Calculated properties

magnesium manganese oxide Mg₆MnO₈ (space group Fm3̄m), temperature: 300, grain: 20, mass of: Mn, mass: 24.3 by Boltzmann equation in r2SCAN+U, with Mn's mass set to 24.3 (remark: without scattering by spins) → average lattice thermal conductivity at 300 K (BTE, r2SCAN+U) with the atomic mass of one element changed 17.31 W/m-K, phonon thermal conductivity κph in the best heat-conducting direction at 300 K with the mass of one atomic species altered (Boltzmann transport, r2SCAN with a Hubbard U correction) 17.31 W/m-K, smallest principal value of the lattice thermal conductivity tensor at 300 K from the Boltzmann transport equation with r²SCAN+U and a modified mass for one element 17.31 W/m-K, κL,max/κL,min at 300 K with the mass of one element modified (r²SCAN+U, BTE) 1.00, average isotopically pure lattice thermal conductivity at 300 K (BTE, r2SCAN+U, atomic mass of one element modified) 18.04 W/m-K, a-axis lattice thermal conductivity at 300 K (BTE, r2SCAN+U, atomic mass of one element modified) 17.31 W/m-K
In3Te2 (space group R-3m) by r2SCAN+rVV10 → ρ_calc 6.61 g cm⁻³, energy relative to competing phases 15 meV atom⁻¹, cohesive energy 2.93 eV atom⁻¹, DOS at EF 0.33 per eV per atom
sulvanite-type copper vanadium telluride by AMSET without the carriers' screening of phonons (r2SCAN's bands fitted to HSE06's, with spin-orbit coupling) → p-type carrier mobility at 600 K computed with AMSET 159 cm²/(V s), AMSET thermopower at 600 K for 10¹⁹ cm⁻³ hole doping 360 μV/K, hole mobility μh at 600 K along the second-highest-mobility axis (AMSET) 159 cm²/(V s), inverse hole lifetime due to polar phonons in the impurity-free crystal at 600 K 19.7 per ps, ratio of POP to total scattering rate for holes in the pristine crystal at T = 600 K 89 %, AMSET electrical conductivity at 600 K for a hole concentration of 10¹⁹ cm⁻³ 167 S/cm
magnesium zirconium nitride MgZrN₂ (space group I4₁/amd), element: N by DFT-HSE06 → electric field gradient Vzz at the N site 1.07 10²¹ V/m², ηQ(N) 0.76, ¹⁴N NQCC 0.528 MHz, position of the highest-frequency N-14 NQR line 0.496 MHz
Na₅AsS₄Br₂ (space group Amm2) by r2SCAN with independent particles and HSE06's gap → Abbe number 20.8, variation of the optical absorption onset with polarisation 0.26 eV, independent-particle electronic dielectric constant 3.48, theoretical maximum solar cell efficiency for a film 500 nm thick 0.6 %, linear absorption coefficient at a wavelength of 589 nm 0.00 per μm
AgBTe2 (space group I-42d) by DFT-r2SCAN → mean atomic volume 24 Å3/atom
Ti-Mo-Re compound TiMoRe₂ (space group Fm3̄m) by DFT-r2SCAN → calculated band-gap energy 0.0 eV
strontium titanium oxide SrTi₂O₅ (space group Cmcm), gap: HSE06, wavelength: 589, thickness: 500 by r2SCAN with independent particles and HSE06's gap, where absorption reaches 1 per μm → optical absorption edge taken at α = 1 μm⁻¹ 4.00 eV
Ba₂LuSbO₆ (space group Fm3̄m), (2 1 1) surface plane by DFT-r2SCAN → surface energy per unit area 1.6 J/m2
silver iron vanadium oxide AgFeV₂O₇ (space group P1̄), temperature: 300, mass of: Ag, mass: 23.0 by Boltzmann equation in r2SCAN+U, with Ag's mass set to 23 (remark: without scattering by spins) → lattice thermal conductivity along the b axis at 300 K (BTE, r2SCAN+U) with the atomic mass of one element modified 2.14 W/m-K, κL along c at 300 K (r2SCAN+U BTE, modified mass for one element) 2.05 W/m-K
SrZrGeO₅ (space group C2/c) by DFT-r2SCAN → compression modulus 107 GPa
CrSnAsO₆ (space group P4₂nm) by r2SCAN+DMFT at 600 K with no U on the anions → photon energy at which an insulator's DMFT absorption coefficient reaches 5 μm⁻¹ 2.9 eV, DMFT solar absorptance of an insulating film 200 nm thick 16 %, absorption coefficient at a wavelength of 633 nm from dynamical mean-field theory 0.5 per μm, reflectivity at 633 nm (DMFT) 16 %, Eg (paramagnetic, DMFT optics) 1.2 eV